crystal, symmetry, case, method, result
Sn2Si2CGe3, R3m, -, LDA, calculated band gap 0.00 eV
TaTi3Si4, Pmmm, +1.6% uniaxial deformation along [100], PBE, density of electronic states g(E) within roughly 0.2 eV on either side of the Fermi level 0.592 states/eV per atom
YAl3Ga2N6, P3m1, -, GW (G0W0 from PBEsol), "calculated direct gap Eg,dir 2.097 eV"
SiGe, Pmma, -2.4% uniaxial deformation along [001], PBEsol, unit cell dimension a 3.953 Å; cell parameter along the b axis 3.964 Å; unit-cell parameter c 5.419 Å; volumetric mass density 3.940 g cm⁻³; nearest-neighbor distance averaged over all atoms 2.381 Å; d_min(Ge–first shell) 2.399 Å